* In–O bond-breaking reaction of In(OH)<sub>2</sub>(H<sub>2</sub>O)-OIn(OH)<sub>2</sub>(H<sub>2</sub>O) (In<sub>2</sub>O<sub>3</sub> cluster model) in water with NH<sub>2</sub>OH as the O-nucleophile, with 3 extra explicit water molecules and 1 M etchant, route where the new group first attaches to the metal: ωB97M-V/SMD//B3LYP-D4 (remark: this method missed its lab check; includes the metal's uptake of water; the metal may hold too few waters; forms with a further bridge, which can be much lower, were left out) Gibbs energy change ΔG for forming the prereaction complex from the separated reactants at 25 °C -22.2 kJ mol⁻¹, ΔG‡(TS1) vs. separated reactants (In–O formation, 25 °C) -7.3 kJ mol⁻¹, G(first intermediate) − G(separated reactants) at 25 °C (intermediate with the bond intact and a new non-water group on the metal) -36.1 kJ mol⁻¹, free energy of intermediate 2, with the bond unbroken and a new non-aqua ligand on the metal centre, relative to the isolated reactants at 25 °C -41.4 kJ mol⁻¹, free energy at 25 °C of the third activated complex (cleavage of the In-O bond) with the separated reactants taken as zero -9.5 kJ mol⁻¹, ΔG<sub>PC</sub> relative to isolated reactants (T = 25 °C) -14.0 kJ mol⁻¹
* (-111) face of bare monoclinic ZrO<sub>2</sub>, ordered monolayer of the phosphonic acid C8H19O3P (R-PO(OH)2 → RPO3H* + H*, R = octyl, H* on a surface anion): r2SCAN+rVV10 on rev-vdW-DF2 geometries (remark: not checked against measurements; a small difference, which magnifies errors; at one density or more, a proton has passed between the heads, so the equation gives their average form; at one density or more, protons moved, so the layer isn't quite the equation's product) ΔE per added molecule (2.25 → 4.51 molecules/nm², ΔE < 0 favorable) -2.5 eV
* clean W(110) surface, reaction Mo(NMe2)4 → C8H23MoN4* + H* (by C-H scission; Mo(NMe2)4 = tetrakis(dimethylamido)molybdenum) at a full inhibitor layer of butanethiol (bound by BuSH → C4H9* + S* + ½ H2; 2.7 per nm²), less one molecule per cell,, supercell area of 1.48 nm²: optB88-vdW//r2SCAN+rVV10 (remark: not checked against measurements; an unconfirmed saddle; its electronic state is in doubt) activation barrier from the adsorbed state 0.73 eV
* LuNi<sub>2</sub>Si<sub>2</sub> (I4/mmm, #139), crystal structure from r2SCAN: DFT-r2SCAN v<sub>F</sub> (Fermi-surface average) 5.38 ×10⁵ m/s
* amorphous SiO<sub>2</sub> slab with an areal density of 4.1 OH per nm², etch step (*O)3Si(OH) + HF(g) + NH3(g) → (*O)2SiF(OH) + *OH + NH3(g) (HF breaking the Si-O back bond, with NH3 as the proton's relay), initial first coordination shell of one Si: four O neighbors at 1.60, 1.63, 1.64, 1.64 Å, in-plane cell area 1.45 nm²: ωB97M-V//r2SCAN+rVV10 (remark: r2SCAN+rVV10 missed its lab check on barriers; a higher saddle may lie on the way; one patch of a glass that a learned potential made; one site of one small amorphous model; the saddle covers only a later part of the step; the saddle covers only part of the step; the surface is metastable, as it has a lower form) reverse reaction barrier with the products still adsorbed 0.62 eV
* gaseous WF5(NEtMe)⁺, doublet, cation of: (ethylmethylamido)pentafluorotungsten: ωB97X-D3(BJ) (remark: the ion is at best metastable) largest F–W–N bond angle 179 degrees
* attack by H<sub>2</sub>O<sub>2</sub>, with retention of its O–O bond, that ruptures the Zr–O bond of a Zr(OH)<sub>3</sub>-OZr(OH)<sub>3</sub> cluster representing ZrO<sub>2</sub> in aqueous medium, with 3 extra explicit water molecules and 1 M etchant, route where the new group first attaches to the metal: ωB97M-V/SMD//B3LYP-D4 (remark: this method missed its lab check; the metal has fewer neighbors than in many solids, so may react far more easily than its film; the metal may hold too few waters; ωB97M-V's barriers on metals are below measured ones; forms with a further bridge, which can be much lower, were left out) electronic part (gas phase) of the Gibbs activation barrier at 25 °C 115.9 kJ mol⁻¹, solvation contribution to the Gibbs free energy of activation (implicit solvent, 25 °C) -65.7 kJ mol⁻¹, ZPE part of the Gibbs barrier (25 °C) 4.3 kJ mol⁻¹, thermal enthalpy correction to ΔG‡ (excluding ZPE) at 25 °C -2.7 kJ mol⁻¹, contribution of the entropy of activation to ΔG‡ at 25 °C (−TΔS‡) 5.9 kJ mol⁻¹
* reaction Ti(CH3CH(CH3)O)4* → Ti(CH3CH(CH3)O)3(CH3C(CH3)O)* + H* on Al-terminated Al3Ti(110): rev-vdW-DF2 (remark: this method puts whole depositions too far uphill) ΔE<sub>rxn</sub> (species adsorbed separately) 0.53 eV
* [Ti(SO<sub>4</sub>)<sub>2</sub>(H<sub>2</sub>O)<sub>4</sub>] in aqueous solution, pentagonal bipyramidal, singlet, ligand bound by 3 sulfuryl O; ligand, in any protonation state: sulfate: B3LYP-D4/C-PCM with no outer waters highest ν<sub>harm</sub> 3811 cm^-1
* amorphous InGaZnO4 of low density (5.24 g/cm³), Zn atom (bonded to 4 O; to 3 O without the defect; 2.45 Å from the defect) at interstitial H (charge -1; as a hydroxyl; nearest metals Zn at 2.5 Å, In at 2.5 Å, In at 2.6 Å, Zn at 2.6 Å and In at 3.6 Å): DFT-r2SCAN (remark: not checked against measurements; a learned potential made the glass; metals trap two of the electrons, and in HSE06 such forms are almost never as stable as charge +1; includes a lasting rearrangement of the glass; without the cell's charged background, about 0.2 eV higher per unit of positive charge; with the core hole its sign may differ) initial-state Zn 1s core-level binding energy shift relative to the Zn average in the defect-free film -0.15 eV, defect-induced initial-state shift in the Zn 1s binding energy of the same atom -0.28 eV
* gaseous Al(CF3)Cl2, name: dichloro(trifluoromethyl)aluminium: ωB97X-D3(BJ) Al–C distance 2.009 Å, distance from central Al to ligand Cl 2.064 Å, minimum C-Al-Cl angle 118 degrees, largest C–Al–Cl bond angle 119 degrees, angle Cl-Al-Cl 123 degrees
* amorphous Ga2O3, O vacancy holding two H (charge +1; as one H on metal and a hydroxyl; the missing O was bonded to 3 Ga; nearest metals Ga at 2.0 Å, Ga at 2.2 Å, Ga at 2.6 Å, Ga at 2.7 Å and Ga at 2.9 Å): LAK on r2SCAN geometries (remark: not checked against measurements; a learned potential made the glass; this form is never the stable one in HSE06) second-moment width √M<sub>2</sub> of the full In, Ga and H ESR hyperfine envelope 118.2 mT, standard deviation of the full EPR spectrum due to In, Ga and H hyperfine splittings excluding the largest-contributing nucleus 9.2 mT, PR_spin (fraction of cell, ≈180 atoms) 0.026
* gas-phase reaction ZrCl3(acac) → ZrCl3 + acac, acac: acetylacetonato: ωB97M-V//PBE0-D3(BJ) (remark: not checked against measurements) BDE_298 497.3 kJ mol⁻¹, reaction Gibbs free energy at 298 K and 1 bar 437 kJ mol⁻¹, reaction Gibbs free energy at 500 K and 1 bar 395 kJ mol⁻¹, reaction Gibbs free energy at 700 K and 1 bar 354 kJ mol⁻¹
* N in place of O at the 180° domain wall on (010) in polar orthorhombic (Pca21) Hf0.5Zr0.5O2, with the tetragonal pattern kept and the polar layers in register, cations ordered in planes that alternate along c, at +1% biaxial strain across the polar axis, charge -1, defect at (0.25, 0.75, 0.25) of the non-polar parent's cell, 3-fold O site, one defect per 53 Å² of wall: LDA on r2SCAN+rVV10 geometries (remark: not checked against measurements; uncorrected for its images' field, which can attract the wall) magnitude of the defect energy difference between the two domains 0.016 eV
* the transition state of the gas-phase ligand exchange Cu(hfac)(vtms) + AlH3 → CuH(vtms) + AlH2(hfac), singlet path, step 2 of 2; hfac: hexafluoroacetylacetonate, vtms: vinyltrimethylsilane, SiC5H12: ωB97X-D3(BJ) Al-O bond distance (bond that forms during the reaction) 1.82 Å, Al-O Mayer bond order (bond formed by the reaction) 0.95
* Mo(110), with half a layer of O in threefold hollows (2×1), Cl atom (in Cl3Hf; bonded to Hf, and to Mo of the surface) of the adsorbed product of the step HfCl4 → HfCl3* + Cl*, coverage 0.89 per nm²: PBEsol ΔSCF on r2SCAN+rVV10 geometries (remark: not checked against measurements; the product may have lower forms) Cl 2p3/2 XPS chemical shift referenced to Cl bonded to Hf in the free HfCl<sub>4</sub> molecule after addition of the adsorbate-free surface's work function -1.82 eV
* the reaction CCHCHCHC* + O* → CCHCCHC* + OH* on Ru(0001): r2SCAN+rVV10//rev-vdW-DF2 (remark: not checked against measurements) ΔE<sub>rxn</sub> (species adsorbed separately) 1.37 eV
* the aqueous cleavage of the Si-O bond of Si(OH)3-OSiH3 (a cluster model of SiO2) by NH3, 3 further explicit waters, etchant at 1 mol/L, associative path: LC-ωPBE-D3(BJ)/SMD//B3LYP-D4 (remark: this method missed its lab check) ΔG‡ at 25 °C (maximum rise in G from the reactants or any prior minimum) 115.3 kJ mol⁻¹, log10 of the Eyring rate constant per bond (s⁻¹) at 25 °C and 1 M etchant -7.4
* bare TiN(100) surface, reaction [C6H5S]* + Ru(EtCp)2 → EtCp* + [C6H5S]Ru(EtCp) (Ru(EtCp)2 = bis(ethylcyclopentadienyl)ruthenium) at a full inhibitor layer of benzenethiol (bound by PhSH → C6H5S* + ½ H2; 2.8 per nm²), supercell area of 1.78 nm²: rev-vdW-DF2//r2SCAN+rVV10 (remark: not checked against measurements) E(separated products) − E(separated reactants) 2.59 eV
* amorphous In-Ga-Zn oxide (In:Ga:Zn = 4:2:3), O atom (bonded to 1 In, 1 Ga and 1 Zn at 1.83 to 2.12 Å), defect-free, quenched sample 3: HSE06 on r2SCAN geometries (remark: such values missed their lab check; a learned potential made the glass) ¹⁷O C_Q 4.74 MHz
* amorphous In-Ga-Zn oxide (In:Ga:Zn = 1:1:4), O atom (neighbours Ga at 1.87 Å (which has 4 O), Zn at 1.92 Å (4 O), Zn at 2.05 Å (4 O), In at 2.27 Å (6 O); 3.22 Å from the defect) at interstitial H (charge -1; as H on metal; nearest metals Ga at 1.5 Å, In at 2.3 Å, Zn at 2.5 Å, Zn at 2.5 Å and Zn at 3.1 Å): DFT-r2SCAN (remark: not checked against measurements; a learned potential made the glass; usually not the lowest form at this charge; includes a lasting rearrangement of the glass; without the cell's charged background, about 0.2 eV higher per unit of positive charge; with the core hole its sign may differ) initial-state O 1s core-level binding energy shift relative to the O average in the defect-free film 0.34 eV, defect-induced initial-state shift in the O 1s binding energy of the same atom 0.36 eV
* gaseous SiCl2(NMe2)2⁺, doublet, cation of: dichlorobis(dimethylamino)silane: ωB97X-D3(BJ) distance from central Si to ligand Cl 1.997 Å, distance from central Si to ligand N 1.736 Å, angle Cl-Si-Cl 113 degrees, angle Cl-Si-N 111 degrees, angle N-Si-N 98 degrees
* Ti(N(CH3)2)4 adsorbed on Si-terminated C54-TiSi2(111): detailed balance with unit sticking on optB88-vdW//rev-vdW-DF2 (remark: the same calculation in rev-vdW-DF2 missed its lab check on binding energies) log10 of the desorption rate constant in s⁻¹ at 200 °C 2.8, log10 of the desorption rate constant in s⁻¹ at 300 °C 6.2, log10 of the desorption rate constant in s⁻¹ at 400 °C 8.6
* hydrogen-terminated silicon (111) with one hydrogen atom on each outermost silicon atom, surface Si atom (bonded to H and 3 Si; 0.9 Å below the adsorbate-free surface's top heavy atom) beside reacted NF3 (split into F2N (on Si) and F (on Si)), coverage 0.87 × 10¹⁴ cm⁻²: HSE06 ΔSCF on r2SCAN+rVV10 geometries (remark: other products may be lower) silicon 2p3/2 ionisation energy referred to the adsorbate-free surface's vacuum level after calibration against a single measured line 104.21 eV, Si 2p3/2 chemical shift referenced to the substrate's own Si 2p3/2 line 0.15 eV
* gaseous MoO2I2, name: diiododioxomolybdenum: ωB97M-V//ωB97X-D3(BJ) E(cation, optimized) − E(cation, neutral geometry) -0.25 eV, change in anion energy upon geometry optimization from the neutral structure -0.51 eV
* amorphous In-Ga-Zn oxide (In:Ga:Zn = 1:1:2), Ga atom (bonded to 4 O; 3.98 Å from the defect) at interstitial H (charge +1; as a hydroxyl; nearest metals Zn at 2.4 Å, Zn at 2.6 Å, Zn at 2.9 Å, In at 2.9 Å and In at 3.4 Å): DFT-r2SCAN (remark: not checked against measurements; a learned potential made the glass; without the cell's charged background, about 0.2 eV higher per unit of positive charge; with the core hole its sign may differ) initial-state Ga 1s core-level binding energy shift relative to the Ga average in the defect-free film -0.03 eV, defect-induced initial-state shift in the Ga 1s binding energy of the same atom 0.05 eV
* aqueous reaction HF + H14Si9 (SMILES [SiH2]1[SiH]2[SiH2][SiH]3[SiH2][SiH]1[SiH2][SiH]3[SiH2]2) → H15FSi9 (SMILES F[SiH]1[SiH2][SiH]2[SiH2][SiH]([SiH3])[SiH2][SiH]1[SiH2]2), undissociated solutes at 1 mol L⁻¹ in pure water, no explicit solvent molecules: LC-ωPBE-D3(BJ)/SMD//B3LYP-D4 (remark: checked against only a few measurements; the continuum hydrates HF too weakly) reaction free energy at 25 °C -55.7 kJ mol⁻¹
* reaction [TaF<sub>4</sub>(OH)(H<sub>2</sub>O)](aq) ⇌ [TaF<sub>4</sub>(OH)<sub>2</sub>]⁻(aq) + H⁺(aq): PBE0-D3(BJ)/SMD//B3LYP-D4 with 12 explicit outer waters (remark: the same calculation in ωB97M-V/SMD missed its lab check; the method's mean absolute error on like measurements is 2.2 log units) acid dissociation exponent at 25 °C 1.3
* electron-impact ion-pair formation from gas-phase GeH<sub>3</sub>(OH) giving GeH<sub>2</sub>(OH)⁺ and H⁻: ωB97M-V//ωB97X-D3(BJ) (remark: not checked against measurements) thermodynamic threshold energy at 0 K 10.19 eV
* AlN(0001) with OH and H<sub>2</sub>O coadsorbed on first-layer Al at fractional coverages of 0.75 and 0.25, respectively, etch step *Al + *OH + HBr(g) → *Al-Br + H2O(g) (HBr turning OH into H2O), in-plane cell area of 1.00 nm²: RPBE//r2SCAN+rVV10 (remark: not checked against measurements; other bonds change too; the polar slab has an unscreened field; the surface is metastable, as it has a lower form) net energy change from isolated reactants to isolated products -0.04 eV, reaction energy from separated reactants to adsorbed products 0.49 eV, E<sub>des</sub> of the gaseous product -0.53 eV
* Al–amidinate cleavage on Al/Co-terminated CoAl(110) (Al(N(CH<sub>3</sub>)<sub>2</sub>)2(Me-amd)* → Al(N(CH<sub>3</sub>)<sub>2</sub>)2* + Me-amd*), Me-amd: N,N'-dimethylacetamidinate: optB88-vdW//rev-vdW-DF2 (remark: the same calculation in rev-vdW-DF2 missed its lab check; the program warned about an electronic state) E<sub>a</sub> from the adsorbed reactant 0.39 eV, E<sub>a</sub>,app (from the gas-phase reactant) -1.87 eV
* breaking of the In-O bond in a cluster model of In<sub>2</sub>O<sub>3</sub>, In(OH)F(H<sub>2</sub>O)-OIn(OH)<sub>2</sub>(H<sub>2</sub>O), on reaction with F⁻ in the aqueous phase, with 3 extra explicit water molecules and 1 M etchant, route where the new group first attaches to the metal: r2SCAN-D4/SMD//B3LYP-D4 (remark: this method missed its lab check; rough, as its top isn't a saddle; the metal has fewer neighbors than in many solids, so may react far more easily than its film; the metal may hold too few waters; ωB97M-V's barriers on metals are below measured ones; forms with a further bridge, which can be much lower, were left out) ΔG‡ at 25 °C (maximum rise in G from the reactants or any prior minimum) 35.4 kJ mol⁻¹, log10 of the Eyring rate constant per bond (s⁻¹) at 25 °C and 1 M etchant 6.6